Simulation summary

[PET-OMAD-S (machine-learned potential)] trigonal SnSi5 [#156]: single-crystal elastic constant C44 = 32.31 GPa, νH = 0.285, Vickers hardness HV from an empirical formula = 5.735 GPa, longitudinal sound velocity vl (polycrystalline) = 6.242 km s⁻¹, transverse acoustic velocity vT in polycrystalline form = 3.424 km s⁻¹, Debye temperature from elastic constants = 404.8 K
[SevenNet-0+D3(BJ) (machine-learned potential)] rhombohedral ZrTeHI [#160]: single-crystal elastic constant C44 = 11.23 GPa, νH = 0.279
[HSE06] La2Cu2GeSn [P-6m2]: single-crystal elastic constant C44 = 48.38 GPa, νH = 0.240, longitudinal sound velocity vl (polycrystalline) = 4.398 km s⁻¹, transverse acoustic velocity vT in polycrystalline form = 2.571 km s⁻¹, Debye temperature from elastic constants = 295.4 K
[SevenNet-0 (machine-learned potential)] tetragonal Ba2ScTaO6 [#123]: single-crystal elastic constant C44 = 88.25 GPa, νH = 0.248, longitudinal sound velocity vl (polycrystalline) = 6.104 km s⁻¹, transverse acoustic velocity vT in polycrystalline form = 3.535 km s⁻¹, Debye temperature from elastic constants = 479.9 K
[optPBE-vdW] rhombohedral KHI2 [#166]: single-crystal elastic constant C44 = -0.61 GPa
[SevenNet-0 (machine-learned potential)] Ti3C2Ta [P63/mmc]: single-crystal elastic constant C44 = 31.19 GPa, νH = 0.367, longitudinal sound velocity vl (polycrystalline) = 6.139 km s⁻¹, transverse acoustic velocity vT in polycrystalline form = 2.812 km s⁻¹, Debye temperature from elastic constants = 400.0 K
[PBEsol] tetragonal Li2GaVO4 [#82]: single-crystal elastic constant C44 = 57.79 GPa, νH = 0.325, longitudinal sound velocity vl (polycrystalline) = 5.958 km s⁻¹, transverse acoustic velocity vT in polycrystalline form = 3.032 km s⁻¹, Debye temperature from elastic constants = 454.8 K
[MACE-MPA-0 (machine-learned potential)] MoSi5C6 [P3m1]: single-crystal elastic constant C44 = 105.8 GPa, νH = 0.235, longitudinal sound velocity vl (polycrystalline) = 9.754 km s⁻¹, transverse acoustic velocity vT in polycrystalline form = 5.737 km s⁻¹, Debye temperature from elastic constants = 854.6 K